When gaseous CoF(tmeda) (name: fluoro(tetramethylethylenediamine)cobalt) is calculated with ωB97M-V//ωB97X-D3(BJ) (remark: not checked against measurements; the ion is at best metastable), the adiabatic electron affinity (the anion is in loosely held pieces) is -0.23 eV.
When gaseous SnF4(C2H4) (name: (ethylene)tetrafluorotin) is calculated with ωB97M-V//ωB97X-D3(BJ) (remark: not checked against measurements), the adiabatic electron affinity (the anion is in loosely held pieces) is 2.23 eV and the anion vertical detachment energy (the anion is in loosely held pieces) is 3.90 eV.
We ran ωB97M-V//ωB97X-D3(BJ) on gaseous SbH(tBu)2 (name: bis(tert-butyl)hydridoantimony) (remark: not checked against measurements; the ion is at best metastable) and found that its adiabatic electron affinity is -0.42 eV and its anion vertical detachment energy is 0.58 eV.
We ran ωB97M-V//ωB97X-D3(BJ) on gaseous AlMe(hmds) (name: (bis(trimethylsilyl)amido)(methyl)aluminium) (remark: not checked against measurements) and found that its adiabatic electron affinity is 1.25 eV.
When gaseous Fe(CO)5 (name: pentacarbonyliron) is calculated with PBE0-D3(BJ)//ωB97X-D3(BJ) (remark: not checked against measurements; the double hybrid and the other functionals disagree; another form is lower in this method), the adiabatic electron affinity (the anion is in loosely held pieces) is 0.71 eV.
We ran CCSD(T)//ωB97X-D3(BJ) on gaseous Ta(O)Me (name: methyloxotantalum) (remark: not checked against measurements; lacks much of the ion's spin-orbit lowering) and found that its adiabatic electron affinity is 1.34 eV.
When gaseous InH3(AsH3) (name: (arsine)trihydridoindium) is calculated with r²SCAN-D4//ωB97X-D3(BJ) (remark: not checked against measurements), the adiabatic electron affinity (the anion is rearranged) is 0.76 eV and the anion vertical detachment energy (the anion is rearranged) is 2.42 eV.
When gaseous Ge(iPr-amd) (name: (N,N'-diisopropylacetamidinato)germanium) is calculated with ωB97M-V//ωB97X-D3(BJ) (remark: not checked against measurements), the adiabatic electron affinity (the anion is rearranged) is 0.14 eV.
We ran CCSD(T)//ωB97X-D3(BJ) on gaseous CoCl2(AsH3) (name: (arsine)dichlorocobalt) (remark: not checked against measurements) and found that its adiabatic electron affinity (the anion is in loosely held pieces) is 2.11 eV and its anion vertical detachment energy (the anion is in loosely held pieces) is 2.78 eV.
We ran PBE0-D3(BJ)//ωB97X-D3(BJ) on gaseous Fe(CO)4(PF3) (name: tetracarbonyl(trifluorophosphine)iron) (remark: not checked against measurements; the double hybrid and the other functionals disagree; the ion is at best metastable) and found that its adiabatic electron affinity is 0.96 eV and its anion vertical detachment energy is 2.32 eV.
We ran r²SCAN-D4//ωB97X-D3(BJ) on gaseous ZrS (name: zirconium monosulfide) (remark: not checked against measurements; a ground state's spin is unsure; this method's vertical and adiabatic electronic energies are in an impossible order, so at least one is poor) and found that its adiabatic electron affinity is 1.30 eV.
When gaseous Ge(NH2)(dmamp) (name: amido(1-dimethylamino-2-methyl-2-propoxo)germanium) is calculated with PBE0-D3(BJ)//ωB97X-D3(BJ) (remark: not checked against measurements; the ion is at best metastable; a dipole-bound anion wouldn't show in this basis), the adiabatic electron affinity (the anion is rearranged) is -0.28 eV.